ZnGe2O5 (C2/c) by DFT-r2SCAN -> calculated band gap 2.56 eV
TiFeN (P4/nmm), spins parallel by AM05 -> magnetic moment 0.64 μB/atom
TaNb₂MoS₈ (P6̄m2) by r2SCAN+D3(BJ) -> volume 19.1 Å³/atom
Y3Ru2Zn4 (C2/m), +1% biaxial strain in the (001) plane by HSEsol -> density of states within about 0.2 eV of the Fermi level 0.428 states/eV per atom, energy relative to the unstrained cell 1.333 meV/atom, mean in-plane stress, positive in tension 1.106 GPa
Sc4TeS2 (Cmcm), +1% biaxial strain in the (010) plane by DFT-PBEsol -> density of states within about 0.4 eV of the Fermi level 0.602 states/eV per atom, energy relative to the unstrained cell 1.226 meV/atom, mean in-plane stress, positive in tension 1.011 GPa
ordered Ga₀.₇₅Al₀.₂₅Se₀.₇₅S₀.₂₅ (P3m1) by PBEsol+D3(BJ) -> calculated band gap 0.83 eV
V₁₀Ru (C2/m), +1% biaxial strain in the (001) plane by DFT-HSE06 -> density of states within about 0.4 eV of the Fermi level 0.876 states/eV per atom, energy relative to the unstrained cell 1.465 meV/atom, mean in-plane stress, positive in tension 1.567 GPa
Ti₄RuPt (P4/mmm) by DFT-r2SCAN -> density 8.698 g/cm³, mean distance to the nearest neighbour 2.689 Å, lattice constant a 3.103 Å, lattice constant c 9.670 Å, mean distance from the Pt site to its 8 nearest neighbours 2.714 Å